Simulation summary

With PBE0-D3(BJ)//ωB97X-D3(BJ), we obtain for the gas-phase dissociation Se(OMe)2 → Se(OMe) + OCH3 (remark: not checked against measurements) a BDE at 0 K of 2.27 eV.

Calculations on I atom loss from gaseous ZnClI to form ZnCl with ωB97M-V//ωB97X-D3(BJ) (remark: not checked against measurements) yield a BDE at 0 K of 3.19 eV.

Calculations on the gas-phase dissociation SiF2(OiPr) → SiF(OiPr) + F with r²SCAN-D4//ωB97X-D3(BJ) (remark: not checked against measurements) yield a BDE at 0 K of 4.77 eV.

With CCSD(T)//ωB97X-D3(BJ), we obtain for the gas-phase dissociation MoOCl(NMe2) → MoOCl + NMe2 (remark: not checked against measurements; some of this molecule's thresholds have a large triples correction; a ground state's spin is unsure) a BDE at 0 K of 3.40 eV.

Calculations on O atom loss from gaseous HfOBr to form HfBr with ωB97M-V//ωB97X-D3(BJ) (remark: not checked against measurements) yield a BDE at 0 K of 7.36 eV.

With CCSD(T)//ωB97X-D3(BJ), we obtain for RuF2(CO)2 → RuF2(CO) + CO (gas phase) (remark: not checked against measurements; a ground state's spin is unsure) a BDE at 0 K of 1.31 eV.

With PBE0-D3(BJ)//ωB97X-D3(BJ), we obtain for the gas-phase dissociation Ga(C5Me5)Me → Ga(C5Me5) + CH3 (remark: not checked against measurements) a BDE at 0 K of 0.42 eV.

Calculations on the gas-phase dissociation GeMe3(NMe2) → GeMe3 + NMe2 with B2GP-PLYP-D3(BJ)//ωB97X-D3(BJ) (remark: not checked against measurements) yield a BDE at 0 K of 3.29 eV.

Calculations on H atom loss from gaseous RuH(CO)3 to form Ru(CO)3 with ωB97M-V//ωB97X-D3(BJ) (remark: not checked against measurements) yield a BDE at 0 K of 2.78 eV.

Calculations on the gas-phase dissociation BMeCl2 → BMeCl + Cl with PBE0-D3(BJ)//ωB97X-D3(BJ) (remark: not checked against measurements) yield a BDE at 0 K of 5.14 eV.

With B2GP-PLYP-D3(BJ)//ωB97X-D3(BJ), we obtain for the gas-phase dissociation SiF4(thf) → SiF3(thf) + F (thf: tetrahydrofuran) (remark: not checked against measurements) a BDE at 0 K of 6.81 eV.

With ωB97M-V//ωB97X-D3(BJ), we obtain for the gas-phase dissociation ZnEt2(AsH3) → ZnEt2 + AsH3 (remark: not checked against measurements) a BDE at 0 K of 0.10 eV.